Calculated properties

compound  space group  case  method  remark  result
a-HfO$_2$ (6.7 OH/nm²)  -  trichloro(cyclopentadienyl)hafnium adsorbed on a full inhibitor layer of (dimethylamino)trimethylsilane (bound by SiMe3(NMe2) + H* → SiC3H9* + C2H7N; 2.5 per nm²), in-plane cell area 1.19 nm², pressure of the gas 10 Pa  transition-state theory on rev-vdW-DF2//r2SCAN+rVV10  not checked against measurements; one patch of a glass that a learned potential made; with estimated vibrations  base-10 logarithm of the equilibrium fractional coverage of the intact adsorbate at 250 °C, without reactions -8.6
first intermediate in the aqueous cleavage of the Si-Ge bond of SiH(OH)2-GeH3 (a cluster model of SiGe) by water  -  3 further explicit waters, in pure water, associative path; at this point: adduct  ωB97M-V/SMD//B3LYP-D4  -  Si–Ge(leaving group) Wiberg bond index 0.89; q$_{IAO}$(central Si) 1.27 e; leaving-germanium IAO charge 0.12 e
ScAuSi  P$\bar{6}$m2, no. 187  r2SCAN-relaxed structure  r2SCAN + spin-orbit coupling + Boltzmann transport with a constant mean free path  the same calculation in r2SCAN missed its lab check; a component's sign depends on the scattering that is assumed  ordinary R$_H$ at 295 K (H ∥ a, low-field limit, negative if electron-like) -32.1 ×10⁻¹⁰ m³/C; 295 K low-field ordinary Hall coefficient (B along c, electrons negative, holes positive) 58.4 ×10⁻¹⁰ m³/C; orientationally averaged weak-field ordinary Hall coefficient at 295 K -1.97 ×10⁻¹⁰ m³/C
an O vacancy near the interface of amorphous Al2O3 on amorphous In3GaZn2O8  -  1.4 Å into the amorphous Al2O3 from interface 2, total charge 0, reaction: the O vacancy + H2 → 2 H on its cations  DFT-HSE06  one path at one site in one model; the reactants have a lower arrangement; not checked against measurements  E$_a$,fwd 0.80 eV; reaction energy -1.46 eV
clean Si-Co-Si trilayer-terminated CoSi$_2$(111)  -  surface Si atom (bonded to 3 Co and 3 Si, and to Br of the adsorbate; level with the adsorbate-free surface's top heavy atom; one of 2 alike) beside reacted Br2 (split into 2 × Br (on Co and Si)), coverage = 0.91/nm2  r2SCAN ΔSCF on r2SCAN+rVV10 geometries  its lab check passed, but had no case like this; other products may be lower  Si 2p3/2 XPS peak position on a Fermi-referenced binding-energy scale calibrated with one measured line 99.35 eV; Si 2p3/2 BE shift from the substrate signal -0.04 eV; initial-state part of BE(Si 2p3/2) − BE(substrate Si 2p3/2) 0.12 eV; final-state contribution to the Si 2p3/2 core-level shift relative to the substrate peak -0.16 eV
InP (F-43m) with C on 3.7% of the In sites (7.3×10²⁰ cm⁻³)  -  periodic array of neutral dopants, at the undoped r2SCAN+rVV10 lattice, site symmetry 3m, no spin-orbit coupling  DFT-r2SCAN  not checked against measurements; another form is close in energy, and other methods may prefer it; one dopant per cell can't show mixed charge states  number of free charge carriers in the host bands per impurity atom 0.00
α-cristobalite SiO$_2$(101) slab with single (Q3) silanols at a coverage of 4.9 nm⁻²  -  N atom (in C9H16HfN2; bonded to 2 C and Hf; accepting an H bond from O) of the adsorbed product of the step O-Hf(C5H5)(NMe2)2* + H → O-Hf(C5H5)(NMe2)(NMeCH2)* + H2 (earlier: HfCp(NMe2)3 binds at O-H and loses NMe2 as HNMe2), coverage = 0.61/nm2  r2SCAN+rVV10  the product may have lower forms  bonded N–C distance 1.46 angstrom; bonded N–Hf distance 2.10 angstrom; H···A hydrogen-bond length (accepted from O) 1.65 angstrom; vertical offset Δz from the highest non-H atom of the pre-adsorption surface 2.0 angstrom
aqueous cleavage of the Si-O bond of Si(OH)2-O in the ring Si(OH)2O(Si(OH)2O)2 (a cluster model of strained SiO2) by acid hydrolysis with H3O⁺  -  associative pathway, 3 additional explicit waters, etchant concentration 1 mol/L  LC-ωPBE-D3(BJ)/SMD//B3LYP-D4  this method missed its lab check; probably too high, as the hydronium must stay beside the bond  ΔG‡(25 °C, largest rise from reactants or any earlier minimum) 94.5 kJ/mol; log10 of the Eyring rate constant per bond (s⁻¹) at 25 °C and 1 M etchant -3.8
the gas-phase reaction [Zn(OSiMe3)2]2 → 2 Zn(OSiMe3)2  -  -  r2SCAN-D4//PBE0-D3(BJ)  not checked against measurements  298 K dissociation enthalpy 161.9 kJ/mol
magnesium oxide (MgO)  -  RTA, 300 K  HSE06 (partly with r2SCAN force constants) + Boltzmann transport (3- and 4-phonon and isotope scattering)  -  phonon MFP at 10% thermal conductivity accumulation 6.6 nm; phonon MFP at 50% thermal conductivity accumulation 41 nm; phonon MFP at 90% thermal conductivity accumulation 2000 nm
wurtzite Al0.75Sc0.25N with Hf on 6.25% of the cation sites and compensating vacancies on 2.08% of the cation sites  -  (0001) film at -3% biaxial strain, one quasi-random Al32Sc12Hf3N48 cell, single domain  r2SCAN+rVV10  not checked against measurements  stiffness matrix element C11 329 GPa; stiffness matrix element C12 178 GPa; stiffness matrix element C13 134 GPa; stiffness matrix element C33 270 GPa; stiffness matrix element C44 84 GPa
gaseous SnOF2  -  name: difluorooxotin  ωB97X-D3(BJ)  -  Sn–O distance 1.808 angstrom; Sn–F interatomic distance (central atom to ligand) 1.893 angstrom; θ_F-Sn-F 98 degrees; angle subtended at Sn by F and O 131 degrees
reaction RuO4* → RuO3* + O* on Al-terminated RuAl(100) precovered with 2.8 CH3CH(CH2)CH3 per nm²  -  surface cell area 1.07 nm²  harmonic transition-state theory on r2SCAN+rVV10//rev-vdW-DF2  the same calculation in rev-vdW-DF2 missed its lab check on clean surfaces' barriers; the surface itself rearranges; the layer rearranges into a higher form than its reference, and a lower one may exist; the barrier may be too high, as the path starts above the reactants' lowest state; no saddle, and the path may rise further; may be too fast, as any rise to the separated fragments isn't counted  log₁₀ of the forward rate constant k$_f$ (s⁻¹) at 200 °C 6.4; log₁₀ of the forward rate constant k$_f$ (s⁻¹) at 300 °C 7.6; log₁₀ of the forward rate constant k$_f$ (s⁻¹) at 400 °C 8.4
isolated slab with 3 metal-atom layers built from bulk P21/c ZrO$_2$ in the (111) orientation  -  bare slab, in-plane cell relaxed, areas from the unrelaxed cell  r2SCAN+rVV10  not checked against measurements  interlayer separation Δz between cation planes 1 and 2 (plane 1 at the surface, two-face average) 2.887 angstrom
amorphous In-Zn-O with In:Zn = 1:5  -  Zn atom (neighbours O at 1.91, 2.00 and 2.03 Å; nearest metal Zn at 2.79 Å; 2.1 Å from the defect) at an O vacancy (charge +1; the missing O was bonded to 4 Zn; nearest metals Zn at 1.8 Å, Zn at 2.1 Å, Zn at 2.3 Å, Zn at 2.6 Å and Zn at 3.6 Å)  DFT-r2SCAN  a learned potential made the glass; it may ionize in a larger cell; this form is never the stable one in HSE06  s-orbital spin population in the atom's PAW sphere 0.005 electrons; p spin population ρ$_p$ inside the atom's PAW sphere 0.012 electrons; d spin density integrated over the atom's PAW sphere 0.018 electrons
SrAg$_2$Si$_2$  I4/mmm, no. 139  -  r2SCAN + spin-orbit coupling  not checked against measurements  electron-phonon interaction constant lambda 0.259; λ$_{tr}$ (∥ a) 0.274; transport electron-phonon coupling constant λ$_{tr}$ along c 0.251; logarithmically averaged phonon energy ħω_log 18.3 meV
adlayer of iPr-amd on Al-terminated θ-CuAl2(001)  -  1.83 nm² cell, iPr-amd: N,N'-diisopropylacetamidinate  rev-vdW-DF2  not checked against measurements; the surface itself rearranges; at best metastable in rev-vdW-DF2; may be far too high, as forms that rebuild the surface were set aside  average formation energy per adsorbate at a coverage of 2.7 nm⁻², relative to gas-phase CH$_4$, NH$_3$ and H$_2$ 6.73 eV
pristine Mo(110)  -  reaction [C4H9S]* + MoO2(acac)2 → acac* + [C4H9S]MoO2(acac) (MoO2(acac)2 = bis(acetylacetonato)dioxomolybdenum) at a full inhibitor layer of butanethiol (bound by BuSH → C4H9S* + ½ H2; 5.9 per nm²), less one molecule per cell,, in-plane cell area 1.54 nm², pressure of the gas 10 Pa  transition-state theory on r2SCAN+rVV10  not checked against measurements; from a constrained structure, not a true saddle; the separated products may be too high; with estimated vibrations  log10 of the net rate per site in s⁻¹ at 150 °C, ignoring competing reactions -22.0; log10 of the net rate per site in s⁻¹ at 250 °C, ignoring competing reactions -18.8; log10 of the net rate per site in s⁻¹ at 350 °C, ignoring competing reactions -16.6
aqueous cleavage of the Si-N bond of Si(SiH3)(NH2)2-NHSiH3 (a cluster model of silicon-rich nitride) by F⁻  -  associative pathway, 3 additional explicit waters, etchant concentration 1 mol/L  ωB97M-V/SMD//B3LYP-D4  this method missed its lab check  ΔE$_{elec}$ of the reactant complex vs. separated reactants -47.1 kJ/mol; E$_{el}$(TS1, Si-F formation) − E$_{el}$(separated reactants) -22.0 kJ/mol; relative electronic energy of the first intermediate (adduct, separated reactants = 0) -48.1 kJ/mol; ΔE(TS2, H transfer) relative to separated reactants -3.7 kJ/mol; ΔE$_{el}$(separated reactants → adduct IM2) -11.3 kJ/mol; electronic energy ΔE of the product complex referenced to the free reactants -75.5 kJ/mol
H$_3$O⁺-assisted hydrolysis of Si(CH$_3$)$_2$(OH)–CH$_3$ (a cluster mimicking low-k organosilica) at the Si–C bond in water  -  with 3 extra water molecules treated explicitly, 1 mol L⁻¹ etchant, via a dissociative pathway  ωB97M-V/SMD//B3LYP-D4  this method missed its lab check; probably too high, as the hydronium must stay beside the bond  gas-phase electronic term ΔE‡_gas of the Gibbs energy of activation at 25 °C 66.5 kJ/mol; solvation part of ΔG$_{act}$ (continuum model, T = 25 °C) 37.0 kJ/mol; contribution of the zero-point energy change to the free energy of activation at 25 °C 1.0 kJ/mol; thermal enthalpy correction to ΔG‡ (excluding ZPE) at 25 °C -2.5 kJ/mol; entropic contribution (−TΔS‡) to the Gibbs free energy of activation at 25 °C 57.3 kJ/mol
Pt in place of one W atom 1.2 Å below the Si-terminated tetragonal WSi2(112) surface  -  -  RPBE on rescaled rev-vdW-DF2 geometries  the same calculation in rev-vdW-DF2 missed its lab check on pure metals  formation energy of substitutional Pt on the W site (referenced to the elemental solids) -0.03 eV; E$_{segr}$ from a like site at 5.1 Å depth to this site (negative if exothermic) -1.00 eV
4H-SiC(0001), with one OH on each top Si atom  -  ordered monolayer of the aminosilane C22H49NSi (O-H* + R-SiMe2(NMe2) → O-SiMe2R* + HNMe2, R = octadecyl), 2.04 molecules/nm², 1 per cell  optB88-vdW on rev-vdW-DF2 geometries  not checked against measurements; on the hexagonally stacked one of this polytype's two terraces  per-molecule reaction energy ΔE$_r$ (from the uncoated surface and gaseous reactant, ΔE$_r$ < 0 favorable) -2.24 eV
gas-phase reaction Al(CH3CH(CH2)CH3)3 → Al(CH3CH(CH2)CH3)2(CH3) + CH3CHCH2  -  -  rev-vdW-DF2//PBE0-D3(BJ)  the same calculation in ωB97M-V missed its lab check on main-group barriers  Eyring activation enthalpy at 298 K (single step) 130.3 kJ/mol
Al substituting for Ni at the coincidence interface of NiAl(110) with bcc Ta(110)  -  area per antisite 0.70 nm², commensurate at 2:3 surface cells, twist angle of 0°, in-plane strains of 0.1% and 0.1% in Ta  RPBE  not checked against measurements; an idealized interface, with no sites tried inside the Ta  lowest segregation energy, referenced to a substitutional site in bulk NiAl (negative values favour segregation) -0.47 eV
an adlayer of CH3C on Ru(0001)  -  1.02 nm² cell  RPBE//rev-vdW-DF2  a forced packing, past saturation  ΔE$_f$ per adsorbate at 12.8 nm^-2 vs. CH$_4$(g) and H$_2$(g), mean 3.00 eV
Ir$_{80}$C$_{20}$ as a non-crystalline solid  -  amorphized by a melt-quench cycle  DFT-PBEsol  some light atoms bonded to each other; not fully relaxed; a learned potential made the glass  characteristic distance from C to its nearest C neighbour 2.94 angstrom; typical C→Ir NN distance 1.98 angstrom; characteristic distance from Ir to its nearest Ir neighbour 2.60 angstrom
TiO$_2$ with an amorphous structure  -  reaction Ti-O + H2 → Ti-H + H-O of one molecule with one Ti-O bond, one representative bond, d(Ti–O) = 1.92 Å, forming ∠Ti–O–Ti = 97° and 155°, attacked Ti bound to 6 O, leaving O to 3 Ti  r2SCAN+rVV10  this method missed its lab check on reaction energies; a learned potential made the glass; the search is unsure in glasses with a metal; reducing the cations instead may be far more favourable; the attacked bond doesn't fully break  reaction energy relative to the gas-phase molecule and the pristine glass (negative = exothermic) 1.28 eV
a-Al$_2$O$_3$ (7.2 OH/nm²)  -  reaction HfCpCl3 → Hf(C5H5)Cl2* + Cl* (with one of the surface's OH pulled off it and onto the Hf in the product's settled form; HfCpCl3 = trichloro(cyclopentadienyl)hafnium), 1.11 nm² supercell  rev-vdW-DF2//r2SCAN+rVV10  r2SCAN+rVV10 missed its lab check on barriers; one patch of a glass that a learned potential made; other bonds change too; the saddle may be that of another motion; the slab has a lower form  E$_{TS}$ relative to the separated reactants -0.65 eV
gas-phase dissociation NbEtF4 → NbEtF3 + F  -  -  PBE0-D3(BJ)//ωB97X-D3(BJ)  not checked against measurements  bond dissociation energy at 0 K 5.24 eV
Ir  Fm-3m  free-standing 1.78 nm thick (111) film, 8 atomic layers, with 7.8 F atoms/nm² adsorbed in an ordered layer on the top face  RPBE on rescaled r2SCAN geometries  this method missed its lab check on elements' work functions  electron work function W, mean of the top and bottom sides 6.27 eV
bare C54-phase TiSi$_2$(001)  -  reaction HfCp2Me2 → Hf(C5H5)2Me* + Me* (with further changes of bonds; HfCp2Me2 = bis(cyclopentadienyl)dimethylhafnium), 1.57 nm² supercell  optB88-vdW//r2SCAN+rVV10  not checked against measurements; other bonds change too; the slab has a lower form  ΔE$_r$ for forming the adsorbed products from the non-interacting reactants -1.27 eV
β-Ga2O3 (C2/m) with Si on 4.17% of the Ga sites (1.6×10²¹ cm⁻³)  -  periodic array of neutral dopants, site beside 4 O, at the undoped r2SCAN lattice, site symmetry m, no spin-orbit coupling  LAK on r2SCAN geometries  not checked against measurements  doping-induced valence band edge shift (aligned at the host cores) -0.043 eV; VBM spectral weight 94 %; silicon character of the valence band edge 0.1 %; dopant-induced CB edge shift (host-core reference) -0.059 eV; fraction of spectral weight preserved at the conduction band edge 99 %; Si character at the bottom of the conduction band 1.1 %